Simulation summary

With ωB97M-V//r2SCAN+rVV10 with a CCSD(T) cluster correction, we obtain for the reaction O-ZrCl3* + H2O + H2O → O-ZrCl2(OH)* + HCl + H2O (co-reactant's ligand exchange; following O-H* + ZrCl4 → O-ZrCl3* + HCl; the grafted Zr is bonded to one O and one OH of the surface) on α-cristobalite SiO2(101) with 4.9 Q3 silanols (single Si-OH) per nm² (slab model with a 1.63 nm² lateral cell) (remark: not checked against measurements) a ΔE_coads, both molecules before reaction, negative means bound of -1.77 eV, a reaction energy ΔE, separated reactants → separated products of 0.24 eV, an energy of the adsorbed products relative to the separated reactants, before desorption of -0.53 eV and a ΔE_des for release of both gas-phase products of 0.77 eV.